Computed values

Calculations on a (021)-oriented surface of ditungsten trinitride in Cm, No. 8 with r2SCAN yield a surface energy of 2.52 J m⁻².
Calculations on a (100)-oriented surface of CsEu2F7 in C2/m, No. 12 with r2SCAN+rVV10 yield a surface energy of 0.52 J m⁻².
With r2SCAN, we obtain for the (11-26) surface of HfTi4Mn2 in R-3m a surface energy of 1.95 J m⁻².
With r2SCAN, we obtain for a (0001)-oriented surface of MoAl5 in P6322, No. 182 a surface energy of 1.68 J m⁻².
Calculations on a (301)-oriented surface of Ni3CdZn4 in I-42m, No. 121 (non-spin-polarized) with r2SCAN+rVV10 (remark: perhaps lowered by a distortion) yield a surface energy of 0.29 J m⁻².
Calculations on a (01-12)-oriented surface of BaBiMgOsO6 in R3, No. 146 with r2SCAN yield a surface energy of 0.94 J m⁻².
With r2SCAN, we obtain for a (001)-oriented surface of ThMn2AlGe in I4mm, No. 107 a surface energy of 1.73 J m⁻².
Calculations on a (100)-oriented surface of K2Se2O7 in C2/c, No. 15 with r2SCAN yield a surface energy of 0.16 J m⁻².
With r2SCAN, we obtain for a (001)-oriented surface of LiAl(SeO4)2 in P-4, No. 81 (remark: may be polar) a surface energy of 1.12 J m⁻².
Calculations on the (110) surface of FeB-type TiSi in Pnma with r2SCAN yield a surface energy of 1.91 J m⁻².
With r2SCAN, we obtain for the (201) surface of VRhGe in Pnma a surface energy of 1.95 J m⁻².
With r2SCAN, we obtain for a (01-12)-oriented surface of (CO2)3(Cl2) in R-3c, No. 167 a surface energy of 0.01 J m⁻².
Calculations on a (11-2)-oriented surface of Ba8Mn8O21 in C2, No. 5 with r2SCAN (remark: may be polar) yield a surface energy of 1.05 J m⁻².
With r2SCAN+U, we obtain for the (10-1) surface of CaZn3Fe8O16 in C2 a surface energy of 1.09 J m⁻².
With r2SCAN+rVV10, we obtain for a (102)-oriented surface of TlAgHg2Te4 in I-42m, No. 121 a surface energy of 0.31 J m⁻².
With r2SCAN, we obtain for the (21-30) surface of wurtzite AgBr in P63mc (remark: perhaps lowered by a distortion) a surface energy of 0.08 J m⁻².